First-principles data

Hg2Be3Se3Te2 (Cm, No. 8), under uniaxial strain of -2% in the [010] direction; r2SCAN; mean electron mass 0.15 m_e
Lu6Se5 (C2/m, No. 12), under biaxial strain of +1.6% in the (001) plane, other dimensions fixed; PET-OMat-S (machine-learned potential); energy relative to the unstrained cell 5.669 meV/atom; mean in-plane stress, positive in tension 2.323 GPa
Co5Pt4 (I4/mmm, No. 139); WC; net moment 1.16 μB/atom
Cs3MoO3H3 (R3, No. 146), same cell size and shape as Cs3MoO3F3; HSEsol; calculated smallest direct gap 3.919 eV
I2Br (C2, No. 5), under uniaxial strain of +1% in the [100] direction; HSE06+D3 (remark: doubtful: it relaxed to a cell whose proportions differ from the given one's by over 8%); calculated band gap 2.27 eV
Zr6In2N (P4/mmm, No. 123), same cell size and shape as Ti6In2N; LDA; density of states within about 0.2 eV of the Fermi level 0.823 states/eV per atom
SnSiTe3 (P-31m, No. 162), (0001) plane strained biaxially by +1.5%; mTASK; calculated band gap 0.00 eV
Ga4Al2N3AsP2 (R3, No. 146); r2SCAN+rVV10; density of states within about 0.4 eV of the Fermi level 0.068 states/eV per atom
Ta4Pd (I4/m, No. 87), under 10 GPa pressure; r2SCAN; change in volume -4.329 %
CaFeNiSi2 (I-4m2, No. 119); vdW-DF2; density of states within about 0.4 eV of the Fermi level 0.575 states/eV per atom
CrGeF4 (C2/c), at 3 GPa; r2SCAN+rVV10; largest spin moment on one atom 3.268 μB
LiMgAsO4 (I-4, No. 82); HSE06; volume 13.2 Å³/atom
pyrochlore lanthanum zirconate, (001) plane strained biaxially by +2%; PBEsol; hole mass (harmonic mean over directions) 0.798 m_e; energy relative to the unstrained cell 10.20 meV/atom; mean in-plane stress, positive in tension 5.697 GPa
Li2HAsS4 (P1, No. 1), same cell size and shape as Li2HPS4; r2SCAN; hole mass (harmonic mean over directions) 1.483 m_e
Al2SeSCl2 (Pm, No. 6), under uniaxial strain of -2.4% in the [010] direction; HSE06+D3; longest distance from S to its first shell of neighbours 2.302 Å; mean transverse strain 0.471 %
B2Sc3N4P (I-4m2, No. 119); RPA@r2SCAN; energy of formation -0.96 eV/atom